InPS4 (I-4), +2% uniaxial strain along [100] by DFT-LDA (remark: doubtful) => reciprocal of the direction-averaged inverse hole effective mass 0.937 m_0
Ge2SbS2I3 (Cmcm), at 2 GPa by rev-vdW-DF2 (remark: doubtful) => reciprocal of the direction-averaged inverse hole effective mass 0.907 m_0
ZrSi$_5$N$_8$ (Pm) by GGA-PBE => reciprocal of the direction-averaged inverse hole effective mass 1.230 m_0
copper indium gallium oxide Cu$_4$In$_3$GaO$_8$ (P2/m), at 12 GPa by GGA-PBEsol (remark: doubtful) => reciprocal of the direction-averaged inverse hole effective mass 2.679 m_0